Q: What does r2SCAN+rVV10 give for a surface Si atom (bonded to 4 Ni and Si, and to N of the adsorbate; 0.1 Å above the adsorbate-free surface's top heavy atom; one of 2 alike) beside intact adsorbed Zr(NMe2)4 on NiSi(010) (clean surface, Pnma indexing, b = shortest axis) (coverage 0.44 × 10¹⁴ cm⁻²) (remark: the thin slab distorts; the surface is metastable, as it has a lower form; partly dissociated, with a bond stretched by over 18%)?
A: The minimum bond distance r_min(Si–Ni) is 2.27 angstrom, the longest Si–Ni bond is 2.41 angstrom, the silicon–silicon bond length is 2.47 angstrom and the Si–N bond length to the adsorbate is 1.85 angstrom.